formula & space group & case & theory & remark & computed band-gap energy [eV] & observed \\
\hline
RbLi2Bi & Pmmn, orthorhombic & - & DD-RSH-CAM & - & 1.01 & - \\
VMn2 & C2/m, monoclinic & in the VMo2 lattice & r²SCAN+rVV10 & doubtful & 0.00 & - \\
zinc blende aluminum phosphide & - & +1.2% strain applied along the [111] axis & HSE06 & - & 2.31 & unstrained AlP (F-43m): band gap 2.45 eV (300 K) \\
Al3As3Si3Se2S & P31m, trigonal & - & HSE06+D3 & - & 1.77 & - \\
InGaAlN3 & P3m1 & +1% uniaxial strain along [0001] & r²SCANh & - & 1.78 & - \\
ScGaAlN3 & I4mm & at 16 GPa & HSE06 & - & 1.84 & - \\
Hf2SnS4Se2 & P-3m1 & +5.4% shear strain between [0001] and [1-100] & SCAN+rVV10 & - & 0.70 & - \\
GeSi6C & R3m, rhombohedral & +2.4% [1-100] uniaxial strain, lateral dimensions fixed & AM05 & - & 0.00 & - \\
Mg3NiO4 & Pm-3m, cubic & -3% strain applied along the [110] axis & DD-RSH-CAM & - & 6.36 & - \\
ZrScSb & P4/nmm, tetragonal & - & r2SCAN & - & 0.00 & - \\
ordered HfSn0.5Ge0.5O4 & C222, orthorhombic & - & r²SCAN+D3(BJ) & - & 3.70 & - \\
AgIn2PSe2 & I-4m2, tetragonal & -1% (001) biaxial strain & mBJ & - & 0.99 & - \\
Fe5Al4Si & P4/mmm, tetragonal & +3% (110) biaxial strain & HSE06 & doubtful: the cell isn't fully relaxed & 0.00 & - \\
SrCaLa2Au & P4/mmm & on the lattice of SrCaLa2Rh & HSE06 & - & 0.00 & - \\
Ti3NbCu2 & P4/mmm, tetragonal & in the Ti3NbPd2 lattice & HSE06 & - & 0.00 & - \\
YSc3S8 & P1, triclinic & - & LDA (VWN) & - & 1.29 & - \\